| Formula | Symmetry | System | Functional | Remark | Isotropic ¹⁷⁷Hf hyperfine coupling a [MHz] | Axial ¹⁷⁷Hf hyperfine coupling b (A∥ = a + 2b) [MHz] |
|---|---|---|---|---|---|---|
| HfZrO4 | Pc | La on Hf's site, polar orthorhombic phase, Hf and Zr in alternate (001) planes, charge +1, spin 1, about C1 symmetry, nucleus: Hf with 7 O at 2.01 to 2.24 Å, 2.2 Å from the atom with the most spin | HSE | a lower, rearranged state exists; the defect's images may have set the spin's place; the isotropic part lacks core polarization | -11.3 | -0.40 |
| monoclinic HfO2 | P21/c | N on O's site next to Si on Hf's site, charge 0, spin 1/2, on the O site with 4 Hf at a mean 2.20 Å, about C1 symmetry, nucleus: Hf with 6 O at 2.03 to 2.23 Å and 1 N at 2.44 Å, 2.44 Å from the atom with the most spin | PBEsol on HSE06 geometries | this charge is never the stable one; the isotropic part lacks core polarization | 0.02 | 2.74 |